Simulation summary

We ran GFN1-xTB (tight binding) on In<sub>3</sub>BN<sub>4</sub> (space group Pm, no. 6) and found that its lowest q = 0 optical phonon frequency ν<sub>opt</sub> (minus sign if imaginary) is -464.0 1/cm.

When ordered HgS₀.₂₅Se₀.₂₅Te₀.₅ (space group Cm) is calculated with PBEsol, the ρ is 7.865 g/cm3, the ⟨d<sub>NN</sub>⟩ is 2.643 Å, the lattice parameter a is 14.73 Å, the cell length b is 4.433 Å, the c is 7.676 Å and the β (conventional cell) is 100.1 degrees.